Computed values

We ran PBEsol on HSE06 geometries on Hg on C's site in C [Fd-3m] (charge 0, spin 1, about C2v symmetry, nucleus: Hg with 4 C at 1.91 to 1.96 Å, part of the defect, 1.96 Å from the atom with the most spin) (remark: the isotropic part lacks core polarization) and found that its isotropic ¹⁹⁹Hg hyperfine coupling a is -270 MHz and its axial ¹⁹⁹Hg hyperfine coupling b (A∥ = a + 2b) is -155 MHz.
When a C atom (in C9H24N3Ti; bonded to 3 H and N; one of 3 alike) of the adsorbed product of the step O-H* + Ti(NEtMe)4 → O-Ti(NEtMe)3* + HNEtMe on hydroxylated anatase TiO2(001) surface (4.7 terminal OH/nm²) (coverage 0.78 per nm²) is calculated with r²SCAN ΔSCF on r²SCAN+rVV10 geometries (remark: not checked against measurements; the real surface's full reconstruction is left out; the product may have lower forms), the core-level C 1s binding-energy shift (relative to C bonded to 3 H and N in gaseous Ti(NEtMe)4, a mean over 4 such atoms) is -0.30 eV, the initial-state part of the C 1s shift (relative to C bonded to 3 H and N in gaseous Ti(NEtMe)4, a mean over 4 such atoms) is 0.66 eV and the final-state (screening) part of the C 1s shift (relative to C bonded to 3 H and N in gaseous Ti(NEtMe)4, a mean over 4 such atoms) is -0.96 eV.
We ran r²SCAN on Na segregated to the coincidence interface between Cu(111) and Ru(0001) (most stable site, one solute atom per 0.72 nm², matched at 13:12 surface cells, rotated by 16.1°, Ru strained by -2.7% and -2.7%) (remark: an idealized interface, with no sites tried inside the Ru) and found that its shortest Na-Ru distance from the solute is 2.51 Å, its shortest Na-Cu distance from the solute is 2.57 Å, its Bader charge of the Na solute is 0.74 e and its Voronoi volume of the Na solute is 13.6 Å³.
We ran r²SCAN on a Zn atom (bonded to 5 O; to 4 O without the defect; 3.97 Å from the defect) at an O vacancy (charge 0; the missing O was bonded to 1 Ga and 3 Zn; nearest metals Ga at 1.4 Å, Zn at 1.6 Å, Zn at 2.2 Å, Zn at 2.3 Å and Zn at 3.2 Å) in amorphous Ga-Zn oxide (Ga:Zn = 1:2) (remark: such values missed their lab check; a learned potential made the glass) and found that its quadrupole coupling C_Q of ⁶⁷Zn is 14.0 MHz and its field-gradient asymmetry η is 0.60.
We ran r²SCAN on a Cl_i center in AlTiN2 [I4_1/amd] (another low site, Cl takes a site of N and pushes that atom out, Cl next to 3 Al and 3 Ti and 5 N, host N displaced off the lattice sites, 0.24 Å from the nearest ideal N site) and found that its shortest Cl-Al distance is 2.19 Å, its shortest Cl-Ti distance is 2.29 Å and its shortest Cl-N distance is 2.32 Å.
We ran r²SCAN on an O atom (bonded to 4 Zn; 3.52 Å from the defect) at interstitial H (charge -1; as a hydroxyl; nearest metals Zn at 2.3 Å, Zn at 2.4 Å, Zn at 2.5 Å, Zn at 2.5 Å and Zn at 2.5 Å) in amorphous InZnO_x (In/Zn = 1/3) (remark: not checked against measurements; a learned potential made the glass; it may ionize in a larger cell; metals trap two of the electrons, and in HSE06 such forms are almost never as stable as charge +1; without the cell's charged background, about 0.2 eV higher per unit of positive charge; with the core hole its sign may differ) and found that its initial-state O 1s binding-energy shift (relative to its element's mean in the defect-free film) is 0.07 eV and its initial-state O 1s binding-energy shift (relative to the same atom without the defect) is 0.08 eV.
When the reaction Si-H + HBr → Si-Br + H2 of one molecule with one Si-H bond in amorphous SiCN:H dielectric whose H atomic fraction is 21% (represented by Si46N32C26H28) (at one 1.49 Å bond picked as typical, with the attacked Si bonded to 1 H, 1 N and 2 C, and the leaving H to 1 Si) is calculated with PBE0-D3(BJ) on r²SCAN+rVV10 geometries (remark: the glass is a bond-switching model; this glass's gap and easiest reactions may be those of defects), the calculated gap of the cell at Γ (before the molecule comes) is 4.64 eV, the calculated gap of the cell at Γ (with the molecule beside it, before it reacts) is 4.64 eV, the calculated gap of the cell at Γ (at the transition state) is 4.59 eV and the calculated gap of the cell at Γ (in the product) is 4.64 eV.
When a single Rh adatom at a type-A step edge (square microfacet) of Os(0001) is calculated with r²SCAN+rVV10 (remark: this method missed its lab check on metal adatoms), the adsorption energy at the step's foot, from the free atom (negative if bound) is -6.557 eV.
We ran r²SCAN+rVV10 on layered hexagonal (held flat) AlN with Zr on 6.25% of the cation sites and compensating vacancies on 2.08% of the cation sites (clamped to the wurtzite phase's (0001) plane at +2% biaxial strain, one quasi-random Al44Zr3N48 cell) (remark: not checked against measurements) and found that its energy relative to the wurtzite film is 199.6 meV per formula unit.
When Si on Ge's site next to a vacancy of O in rutile GeO2 [P42/mnm] (charge +1, spin 1/2, about C2v symmetry, nucleus: Ge with 6 O at 1.87 to 1.91 Å, 3.42 Å from the atom with the most spin, mean of 4 alike) is calculated with HSE (remark: this charge is never the stable one), the quadrupole coupling eQVzz/h of ⁷³Ge is 17.5 MHz, the field-gradient asymmetry η is 0.55, the net spin on the atom (in its Voronoi cell) is 0.004 electrons, the net s spin on the atom (in its PAW sphere) is 0.003 electrons, the net p spin on the atom (in its PAW sphere) is 0.002 electrons and the net d spin on the atom (in its PAW sphere) is 0.001 electrons.
When a rearranged form of bare monoclinic ZrO2(001), after adsorbing 11.2 HCl per nm² (1.07 nm² cell) is calculated with r²SCAN+rVV10 (remark: a rebuilt layer, which a real surface needn't reach), the number of broken back bonds in the cell is 5.
When Hf_Y-Zr_Y in cubic yttrium oxide [Ia-3] (charge +1, spin 1/2, on the Y site with 6 O at a mean 2.28 Å and the Y site with 6 O at a mean 2.28 Å, about C1 symmetry, nucleus: Y with 6 O at 2.23 to 2.44 Å, 3.82 Å from the atom with the most spin) is calculated with DD-PBE0 on HSE06 geometries, the net spin on the atom (in its Voronoi cell) is 0.130 electrons.
When the band of the rock of CH3 bonded to N (the 3rd highest in wavenumber of 4 such; 2 modes per cell) at the reacting site after the step Hf-O-H* + SiH(NMe2)3 → Hf-O-SiH(NMe2)2* + HNMe2 (earlier: HfCl4 binds at O-H and loses Cl as HCl, then H2O replaces the grafted group's Cl with OH, releasing HCl (three times)) on α-cristobalite SiO2(101) with 4.9 single silanols per nm² (1.6 nm² cell) is calculated with rev-vdW-DF2 (remark: not checked against measurements; the product may have lower forms), the infrared intensity (per cell, field normal to the surface) is 0.1 km/mol.
When the recoil ejection of MgCl from the surface of MgO(100) with each replaced O exchanged for 2 Cl, 0.7 per nm², starting from the bare surface (kick along the outward normal to the group MgCl as a whole with ligands that it shared with its neighbours, which has 4 Mg-O and 3 Cl-Mg bonds to the surface and whose Mg lies 2.45 Å below the highest atom, 1.41 nm² cell at 0 K, one trajectory after a recoil of 15.18 eV) is calculated with r²SCAN molecular dynamics, the gain in potential energy (at 7.74 fs) is 0.86 eV, the gain in potential energy (at 15.67 fs) is 2.47 eV, the gain in potential energy (at 23.95 fs) is 4.06 eV, the gain in potential energy (at 32.64 fs) is 5.55 eV, the gain in potential energy (at 43.32 fs) is 7.21 eV and the gain in potential energy (at 54.63 fs) is 8.30 eV.
When a near-interfacial V_Si center in a HfO2-on-Si(001) stack (4.6 Å into the Si from interface 2, the lower (001) face of Si against HfO2, at a site bonded to 4 Si) is calculated with HSE (remark: one site in one model; a nearby site is lower; a lower state of another sort isn't counted; the defect moves or rebonds away from this site; not converged with the cell's size; this method missed its lab check; includes rebonding), the vertical level above valence band of Si (charge -1 to -2) is 1.26 eV, the relaxation energy after the vertical transition (charge -1 to -2) is 0.28 eV, the vertical level above valence band of Si (charge -2 to -1) is 0.77 eV, the relaxation energy after the vertical transition (charge -2 to -1) is 0.21 eV and the mass-weighted displacement ΔQ between the charge states (-1/-2) is 4.2 amu^½ Å.
We ran HSE on an interstitial H atom near the interface of Al2SiO5 with GaN(0001) (2.8 Å into the amorphous Al2SiO5 from interface 2, the N face, (000-1), of GaN against Al2SiO5, bonded to 1 O at charge +1, bonded to 1 Al at charge -1) (remark: one site in one model; this method missed its lab check) and found that its isotropic H-1 hyperfine coupling of the atom with the most spin (charge state 0) is 1436.6 MHz.
We ran B3LYP-D4/C-PCM on the third intermediate in the aqueous cleavage of the Si-Si bond of SiF3-SiH2SiH3 (a cluster model of silicon) by OH⁻ (3 further explicit waters, etchant at 1 mol/L, associative path; at this point: with the bond broken and a new group on the center) and found that its Si-Si distance (bond to the leaving group) is 4.567 Å, its Si-O distance (new bond) is 1.576 Å and its angle between the new bond and the bond to the leaving group is 67 degrees.
When a Ti_i center in ordered GeSe0.75S0.25 [P-1] (an ordered alloy) is calculated with HSE, the distance from the Ti atom to its nearest neighbour, S (charge +3) is 2.35 Å, the distance from the Ti atom to its nearest neighbour, S (charge +2) is 2.38 Å, the distance from the Ti atom to its nearest neighbour, S (charge +1) is 2.39 Å, the distance from the Ti atom to its nearest neighbour, S (charge 0) is 2.46 Å, the distance from the Ti atom to its nearest neighbour, S (charge -1) is 2.28 Å and the distance from the Ti atom to its nearest neighbour, S (charge -2) is 2.51 Å.
When the etch step *ZnF + *O + HF(g) + H2O(g) → *ZnF-F + *O-H + H2O(g), where F is shared with Zn and Zn (HF splitting its H-F bond over ZnF and O, with H2O as the proton's relay) on fluorinated wurtzite ZnO(10-10), with 11.9 F per nm² (at a site with one Zn that starts bonded to O at 1.88, O at 1.93, O at 1.99 and F at 2.05 Å, 1.34 nm² cell) is calculated with RPBE//r²SCAN+rVV10 (remark: not checked against measurements; the surface is metastable, as it has a lower form), the co-adsorption energy of both molecules before reaction (negative if bound) is -0.30 eV, the reaction energy (from the separated reactants to the separated products) is -0.11 eV, the reaction energy (from the separated reactants to the adsorbed products, before desorption) is -0.57 eV and the desorption energy of the gaseous product is 0.45 eV.
When an O_i center in beta-gallium oxide [C2/m] (net spin 1 μB at charge -1 and 0 μB at charge -2, in a metastable form at charge -2) is calculated with HISS (remark: one charge is never the lowest (negative U); such values missed their lab check), the vertical photoionization energy (electron release from charge -2) is 3.96 eV.
When an O dangling bond (backed by one Si) with added F near the interface of SiO2 on Si(001) (model 3) (5.4 Å into the amorphous SiO2 from interface 1) is calculated with HSE (remark: one site in one model; the passivant doesn't stay bonded at the defect; the defect moves or rebonds away from this site), the net spin moment (charge state -1) is 1 μB, the length of the F atom's shortest bond, to Si (charge state -1) is 1.671 Å, the intrinsic atomic orbital (IAO) charge of the F atom (charge state -1) is -0.60 e and the largest Hirshfeld spin of one atom, on O (charge state -1) is 0.82 μB.
We ran r²SCAN+rVV10 on the reaction P(SiH3)3(g) → P(SiH3)2* + SiH3* (dissociative adsorption) at the two atoms of one dimer (bare Si and bare Si) on Si(001) 2x1 (rest of the surface covered with Cl) (2.36 nm² cell) and found that its length of the new P-Si bond in the product is 2.24 Å and its length of the new Si-Si bond in the product is 2.35 Å.
We ran r²SCAN on the Cu_Ru + N_i defect complex in Ru (ruthenium) [P6_3/mmc] (96-site supercell, 3.32 Å apart, sharing 3 host neighbours, N beside 6 Ru) and found that its shortest N-Ru distance is 2.00 Å.
We ran DD-RSH-CAM on an As_In center in ordered In0.5Al0.5P [P-4m2] and found that its distance from the As atom to its nearest neighbour, P (charge -1) is 2.43 Å, its displacement of the As atom from the lattice site (charge -1) is 0.53 Å, its distance from the As atom to its nearest neighbour, P (charge -2) is 2.39 Å and its displacement of the As atom from the lattice site (charge -2) is 0.88 Å.
When O vacancy with 2 added F atoms near the monoclinic HfO2(001)/amorphous SiO2 interface (2.5 Å into the monoclinic HfO2 from interface 1) is calculated with TASK (remark: one site in one model; the same calculation in HSE06 missed its lab check), the transition level above valence band of monoclinic HfO2 (+1/0) is 0.27 eV.
We ran HSE06 on r²SCAN+rVV10 geometries on 2H-phase WSe2 (P63/mmc) with 6.25% substitution of F for Se (dopant density 2.0×10²¹ cm⁻³) (bulk layered crystal, periodic array of neutral dopants, at the undoped r2SCAN+rVV10 lattice, site symmetry m, no spin-orbit coupling) (remark: not checked against measurements) and found that its calculated band gap of the undoped host is 1.496 eV.
We ran TASK on V_O near the a-La2O3/a-SiO2 interface (4.9 Å into the amorphous La2O3 from interface 2, at a site bonded to 4 La) (remark: one site in one model; the glass itself may hold the carrier; the same calculation in HSE06 missed its lab check) and found that its transition level above valence band of amorphous La2O3 (+1/0) is 4.11 eV.
When Ni on Dy's site in Dy2O3 [Ia-3] (on the 8a site with 6 O neighbours at a mean 2.28 Å) is calculated with DD-RSH-CAM (remark: a further charge may be stable; this method missed its lab check), the highest stable charge is 1 e and the lowest stable charge is -1 e.
When H3PO4-facilitated water attack on cluster-modeled SiGe (SiH3-GeH3) with Si-Ge bond rupture in an aqueous medium (3 further explicit waters, etchant at 1 mol/L, direct path with no adduct) is calculated with ωB97M-V/SMD//B3LYP-D4 (remark: this method missed its lab check; the change with temperature is unreliable; ωB97M-V's barriers for Ge and SiGe are far above those from measured etch rates), the Gibbs energy barrier at 80 °C (largest rise from the reactants or any minimum reached first) is 130.1 kJ/mol, the log10 of the Eyring rate per bond in s⁻¹ (80 °C, 1 mol/L of etchant) is -6.4, the Gibbs energy barrier at 160 °C (largest rise from the reactants or any minimum reached first) is 144.9 kJ/mol and the log10 of the Eyring rate per bond in s⁻¹ (160 °C, 1 mol/L of etchant) is -4.5.
We ran B3LYP-D4/C-PCM on the intermediate in the aqueous cleavage of the Si-O bond of Si(CH3)(OH)2-OH (a cluster model of a low-k organosilicate) by acid hydrolysis with H3O⁺ (3 further explicit waters, etchant at 1 mol/L, associative path; at this point: adduct) and found that its Si-O distance (bond to the leaving group) is 1.874 Å.
We ran CCSD(T) with measured sublimation enthalpies and rev-vdW-DF2's formation energy of the solid on the reaction 5 MoH2Cp2(g) + 9 SiH2Cl2(g) → Mo5Si3(s) + 10 CpH(g) + 6 SiHCl3(g) + 6 H2(g) and found that its reaction enthalpy at 298 K is -4.41 eV.
We ran r²SCAN ΔSCF on r²SCAN+rVV10 geometries on an F atom (in F5Mo; bonded to Mo; F-Mo 1.87 Å) of reacted MoF6 (split into F5Mo (on O) and F (on Hf)) on aminated (001)-oriented monoclinic HfO2 with surface densities of 3.8 nm⁻² for bridging NH2 and 3.8 nm⁻² for bridging OH (coverage 0.95 per nm²) (remark: its lab check passed, but had no case like this; the surface is metastable, as it has a lower form; other products may be lower; less sure, as electrons probably drifted into a level that the hole pulls down) and found that its core-level F 1s binding energy (from the vacuum level of the adsorbate-free surface, calibrated to one measured line) is 688.62 eV.